Q: What does r2SCAN+U give for CrSnO4 (space group I-4m2)?
A: The sunlight absorbed by an opaque piece is 79 %, the daylight through a 10 nm film is 86 %, the width of hyperbolic range is 0.00 eV and the mean interband ε2 from 800 to 2500 nm is 6.9.

Q: What does r²SCAN give for CuPdIrS₄ (space group #74)?
A: The sunlight absorbed by an opaque piece is 58 %, the daylight through a 10 nm film is 42 %, the width of hyperbolic range is 0.00 eV and the mean interband ε2 from 800 to 2500 nm is 16.

Task: estimate the r2SCAN+rVV10 result for CsZnSbTe₃ (space group #63).
Answer: sunlight absorbed by an opaque piece 60 %, daylight through a 10 nm film 35 %, width of hyperbolic range 0.00 eV and mean interband ε2 from 800 to 2500 nm 8.0

Q: What does r²SCAN give for SrScAsH₂ (space group #63)?
A: The sunlight absorbed by an opaque piece is 70 %, the daylight through a 10 nm film is 48 %, the width of hyperbolic range is 0.00 eV and the mean interband ε2 from 800 to 2500 nm is 3.9.

Task: estimate the r²SCAN result for SrScSn (space group #129).
Answer: sunlight absorbed by an opaque piece 59 %, daylight through a 10 nm film 31 %, width of hyperbolic range 0.00 eV and mean interband ε2 from 800 to 2500 nm 9.2

Q: What does r²SCAN give for CaFeSi (space group P4/nmm)?
A: The sunlight absorbed by an opaque piece is 50 %, the daylight through a 10 nm film is 30 % and the mean interband ε2 from 800 to 2500 nm is 20.

Q: What does r2SCAN+rVV10 give for YbMg₂Bi₂ (space group #164)?
A: The sunlight absorbed by an opaque piece is 63 %, the daylight through a 10 nm film is 44 %, the width of hyperbolic range is 0.00 eV and the mean interband ε2 from 800 to 2500 nm is 4.6.

Q: What does r²SCAN give for ZrRh₂IrB (space group #123)?
A: The sunlight absorbed by an opaque piece is 47 %, the daylight through a 10 nm film is 24 %, the width of hyperbolic range is 0.00 eV and the mean interband ε2 from 800 to 2500 nm is 31.